ordered Ge0.25Sn0.5Si0.25O2 [P3]
functional: LAK
mean electron mass: 0.49 m_e

In8Al3GaP12 [P1]
functional: PBE+D4
mean electron mass: 0.10 m_e